DFT results

[HSEsol] PtNi5 in P4/mmm, on the lattice of CoNi5 (remark: doubtful: the cell isn't fully relaxed): average DOS within approximately ±0.2 eV of the Fermi level = 0.385 states/eV per atom, spin polarization P close to the Fermi level = -44.15 %, maximum site-projected spin moment = 1.008 μB
[TM] Pd7Ni in Fm-3m (remark: doubtful: the run may have ended in a false, metastable or unconverged electronic or spin state): average DOS within approximately ±0.2 eV of the Fermi level = 2.295 states/eV per atom, maximum site-projected spin moment = 0.002 μB
[r2SCAN] ordered Ta0.5Nb2.5In in I4/mmm: average DOS within approximately ±0.2 eV of the Fermi level = 0.557 states/eV per atom
[HSE06] In2GaAs2Sb in P3m1, uniaxial strain ∥ [0001]: -0.8%: average DOS within approximately ±0.2 eV of the Fermi level = 0.036 states/eV per atom
[HSE06] Zr3ZnAl2 in P4/mmm: average DOS within approximately ±0.2 eV of the Fermi level = 0.677 states/eV per atom
[GW (G₀W₀@PBEsol)] L10 FePt in P4/mmm, 6 GPa: average DOS within approximately ±0.2 eV of the Fermi level = 0.676 states/eV per atom, spin polarization P close to the Fermi level = -49.59 %
[optB88-vdW] SrAu2Al in R-3m: average DOS within approximately ±0.2 eV of the Fermi level = 0.488 states/eV per atom, mean magnitude of the group velocity on the Fermi surface = 7.342 10⁵ m/s
[r2SCAN] omega-Fe in P6/mmm: average DOS within approximately ±0.2 eV of the Fermi level = 0.657 states/eV per atom, mean magnitude of the group velocity on the Fermi surface = 4.564 10⁵ m/s, spin polarization P close to the Fermi level = -60.03 %, maximum site-projected spin moment = 2.970 μB [lab value: Fe (γ (fcc), Fm-3m): ordered moment 0.7 μB (for Fe, approximate, metastable γ-Fe at low temperature)]
[LDA] YAgS2 in Pmm2: average DOS within approximately ±0.2 eV of the Fermi level = 0.191 states/eV per atom, mean magnitude of the group velocity on the Fermi surface = 3.159 10⁵ m/s
[rev-vdW-DF2] Ca2PdSn in P4/mmm (remark: doubtful): average DOS within approximately ±0.2 eV of the Fermi level = 0.350 states/eV per atom, mean magnitude of the group velocity on the Fermi surface = 7.636 10⁵ m/s
[TM] Hf2InC MAX phase in P63/mmc: average DOS within approximately ±0.2 eV of the Fermi level = 0.248 states/eV per atom
[HSE06] Zr3MoPd2Si3 in Amm2: average DOS within approximately ±0.2 eV of the Fermi level = 0.355 states/eV per atom
[HSE06] Ba2Rh2Zn in R-3m, biaxially strained by -2.4% in the (0001) plane: average DOS within approximately ±0.2 eV of the Fermi level = 0.462 states/eV per atom, E_strain = 11.85 meV/atom, average in-plane stress (σxx + σyy)/2 (tensile > 0) = -0.821 GPa
[LDA] Mg2AuNi in P4/mmm: average DOS within approximately ±0.2 eV of the Fermi level = 0.437 states/eV per atom, mean magnitude of the group velocity on the Fermi surface = 7.252 10⁵ m/s
[r2SCAN] AgIn in P21/m: average DOS within approximately ±0.2 eV of the Fermi level = 0.301 states/eV per atom, mean magnitude of the group velocity on the Fermi surface = 11.05 10⁵ m/s, free-carrier plasma energy averaged over all directions = 7.647 eV, directionally averaged resistivity–mean free path product = 10.90 10⁻¹⁶ Ω m²
[PBEsol] Y3NiLi2Al3 in P-62m: average DOS within approximately ±0.2 eV of the Fermi level = 0.933 states/eV per atom, spin polarization P close to the Fermi level = -4.67 %, GH = 32.22 GPa, modulus of elasticity (Hill average) = 81.49 GPa, elastic constant C11 = 89.35 GPa, elastic constant C12 = 33.11 GPa